Simulation summary

| formula | symmetry | system | theory | remark | result | observed |
|---|---|---|---|---|---|---|
| Mg₂HgCdS₄ | P4̄2m, No. 111 | temperature: 300 | DFT-r2SCAN | - | κL along c at 300 K (r2SCAN-BTE) 2.40 W m⁻¹ K⁻¹ | - |
| Ca2CrRe2O12 | P21 | - | DFT-r2SCAN | - | high-frequency dielectric constant ε∞ (r2SCAN) 2.79 | - |
| TlCo₄NbO₇ | P6₃mc, No. 186 | - | r²SCAN+U | - | density ρ 6.50 g/cc | - |
| Cs₂AlTi₂BO₈ | Pna2₁, No. 33 | (001) facet | DFT-r2SCAN | may be polar | specific surface energy 0.79 J/m² | - |
| LiScNiSi | F-43m | - | DFT-r2SCAN | - | bulk modulus B 118 GPa | - |
| pyrite-type ZnO₂ | - | - | r²SCANh | without LO-TO splitting | highest optical phonon frequency at Γ 933 cm⁻¹ | - |
| Ga2Se5 | I4/m | - | r²SCANh | - | volume per atom 25.2 Å³ per atom | - |
| ZrSn3O8 | Pmmm | temperature: 300, grain: 1000 | DFT-r2SCAN | - | κL along c at 300 K (r2SCAN-BTE) 42.34 W m⁻¹ K⁻¹ | - |
| Li₃Pd₂Be₁₃ | P6̄m2, No. 187 | spin-orbit: if heavy | phonons alone in r²SCAN, at 300 K | - | intrinsic (phonon-limited) resistivity ρ at 300 K 36.34 μΩ-cm; electron MFP at 300 K (r²SCAN, incl. SOC correction if any) 5.0 nm | - |
| Zn2AlAsSe2 | Cmc21 | - | r²SCAN+rVV10 | - | volume per atom 22.6 Å³ per atom | - |
| ω-Zr | P6/mmm, No. 191 | (101̄0) facet | r²SCAN+D4 | - | specific surface energy 2.12 J/m² | Zr (α (hcp), P63/mmc): mean surface energy = 1.9 J/m² |
| Fe₃Rh₂Ir₃ | P4/mmm, No. 123 | double counting: fixed, bands: r2scan, kelvin: 600 | r²SCAN+DMFT at 600 K with a fixed double counting, paramagnetic, with an assumed rate for phonons | - | DMFT resistivity in the paramagnetic state at 600 K 29 μΩ-cm; thermopower S (DMFT, PM phase, 600 K) 0.0 μV/K | - |